Calculated properties

When TiPtGe(110) covered by Nb3Au(110) is calculated with r²SCAN+rVV10 with HSE06 band edges (remark: this method failed a lab check: a barrier's change between two metals on one substrate), the electron barrier is 0.98 eV and the hole barrier is 0.53 eV.
When a film of Ir(111) on RuO2(100) (rutile type) is calculated with r²SCAN+rVV10, the work of separation is 2.07 J/m², the work of adhesion (at most twice the metal's surface energy) is 2.07 J/m², the contact angle is 107 degrees and the spacing is 1.91 Å.
When NbIr3(110)/rhombohedral BaTiO3(11-20) is calculated with r²SCAN+rVV10 (remark: this method failed a lab check: work of separation), the work of separation is 2.20 J/m².
We ran r²SCAN+rVV10 on NbTe2(10-1)/SrGeO3(11-1) (remark: this method failed a lab check: work of separation) and found that its work of separation is 0.38 J/m².
When Ta alloyed with Tc (T = 600 K) is calculated with r2SCAN, the free energy of segregation to grain boundaries is -0.152 eV, the segregation energy at the deepest site is -0.117 eV and the volume added per dissolved atom is -4.690 Å³.
We ran HSE06 + spin-orbit coupling on the CdS1−xTex (x = 0.375)/Zn0.5Cd0.5S0.125Se0.125Te0.75 interface on ZnTe(001) and found that its electron barrier from the first layer into the second is 0.503 eV, its hole barrier from the first layer into the second is -0.337 eV, its calculated first layer's gap is 1.284 eV and its calculated second layer's gap is 1.451 eV.
When interfacial Zn occupying the Ga site at the Pt(311)/GaN(10-10) contact (2.02×10¹⁴/cm²) is calculated with HSE06 (remark: this method puts another site lower; an idealized interface; the same calculation in r2SCAN failed its lab check on Si and Ge), the energy relative to the main interface site (in place of Ga, in the interior of GaN) is 1.60 eV, the energy relative to the main interface site (in place of Ga, in the third atomic layer of GaN) is 0.87 eV and the energy relative to the main interface site (in place of Ga, in the first atomic layer of GaN) is -0.06 eV.
When a CoSi/AlGaN2(000-1) Schottky contact is calculated with r2SCAN, the interface energy is 1.91 J/m².
We ran a dielectric-dependent hybrid + spin-orbit coupling on the β-Al0.5In0.25Ga1.25O3/β-(AlxGa1−x)2O3 (x = 0.375) interface on β-Al0.5In0.25Ga1.25O3(001) (remark: this method failed a lab check: barrier for holes) and found that its hole barrier from the first layer into the second is 0.088 eV.
We ran r2SCAN on H interstitial at the rough Si(001)/SiO2 interface (1.69×10¹⁴/cm²) (remark: another sort of site lies lower; an idealized interface; this method failed its lab check) and found that its segregation energy (from the interior of Si) is -0.71 eV and its potential step from the dopant (rise of SiO2's bands against Si's) is 0.00 eV.
We ran r²SCAN+rVV10 on a film of Au(001) on Ti-terminated PbTiO3(100) (tetragonal perovskite type) (remark: this method failed a lab check: a work of adhesion's change between two substrates) and found that its work of separation is 0.89 J/m², its work of adhesion (at most twice the metal's surface energy) is 0.89 J/m² and its contact angle is 111 degrees.
We ran r²SCAN+rVV10 with HSE06 band edges on Pd(111) on CaTiO3(001) (orthorhombic perovskite structure) and found that its electron barrier is 0.84 eV.
We ran HSE06 + spin-orbit coupling on the In0.4375Al0.125Ga0.4375P/AlAs interface on GaAs(001) and found that its electron barrier from the first layer into the second is -0.170 eV, its hole barrier from the first layer into the second is 0.012 eV, its calculated first layer's gap is 2.129 eV and its calculated second layer's gap is 1.971 eV.
When a 4H-SiC channel with an a-Nb0.6Sc0.4O2.1 dielectric is calculated with dielectric-dependent PBE0 (remark: a learned potential made the glass), the calculated insulator gap is 5.300 eV.
When ZnSiAs2(110)/GaP(110) is calculated with r²SCAN+rVV10, the work of separation is 1.92 J/m², the shortest distance across is 2.28 Å and the interface dipole is -0.05 eV.
When CaPtO3(010) on hexagonal MoTe2(0001) is calculated with r²SCAN+rVV10 with HSE06 band edges, the valence offset (film less substrate) is -0.22 eV and the conduction offset (film less substrate) is 1.68 eV.